{"formula": "simple cubic germanium", "case": "(111) face, 7.7 Å film", "xc": "WC", "surface energy σ [J/m²]": 0.80, "observed": "Ge (Fd-3m): surface energy 1.06 J/m² ((111) face, near liquid nitrogen temperature)"}
{"formula": "ordered Ga0.5Al0.5As", "sg": "Pmn21", "case": "(100) face, 6.1 Å film", "xc": "r²SCAN", "surface energy σ [J/m²]": 0.84}
{"formula": "tantalum digermanide (TaGe2)", "sg": "P6222", "case": "(0001) face, 11.2 Å film", "xc": "GGA-PBEsol", "surface energy σ [J/m²]": 2.03}
{"formula": "ordered In0.4Ga0.6P", "sg": "Imm2", "case": "(100) face, 8.0 Å film", "xc": "GGA-PBE", "surface energy σ [J/m²]": 0.63}
{"formula": "AlV", "sg": "P4/mmm", "case": "(110) face, 3.8 Å film", "xc": "PET-MAD-S 1.6 (machine-learned potential)", "surface energy σ [J/m²]": 1.90}
{"formula": "ordered Cd0.25Zn0.75O", "sg": "Cm", "case": "(010) face, 8.3 Å film", "xc": "GGA-PBEsol", "surface energy σ [J/m²]": 0.89}
{"formula": "beta-Si3N4", "sg": "P63/m", "case": "(0001) surface, 7.3 Å film", "xc": "GGA-PBE", "surface energy σ [J/m²]": 2.68, "observed": "Si3N4 (phase not stated): mean surface energy 1.8 J/m² (powder, clean, not oxidised)"}
{"formula": "RbCsFCl", "sg": "P4mm", "case": "(110) face, 6.3 Å film", "xc": "DFT-LDA", "surface energy σ [J/m²]": 0.17}